Computed values

reaction Ru(CH2CHCHCH2)(PhEt)(g) + 4 CH3OH(g) → Ru(s) + 3 CH3CH2CHCH2(g) + 4 HCHO(g), PhEt: ethylbenzene | rev-vdW-DF2 (remark: this method missed its lab check, putting depositions too far uphill) | electronic reaction energy 1.98 eV | reaction free energy with each gas at 1 bar (200 °C) -0.21 eV | reaction free energy with each gas at 1 bar (300 °C) -0.59 eV | reaction free energy with each gas at 1 bar (400 °C) -0.97 eV
reaction MoO2F2(g) + (CH3)2NNH2(g) → Mo(s) + 2 HCN(g) + 2 H2O(g) + 2 HF(g) | optB88-vdW//rev-vdW-DF2 (remark: this method missed its lab check, putting depositions too far uphill) | electronic reaction energy 3.60 eV | reaction free energy with each gas at 1 bar (200 °C) 0.54 eV | reaction free energy with each gas at 1 bar (300 °C) -0.05 eV | reaction free energy with each gas at 1 bar (400 °C) -0.63 eV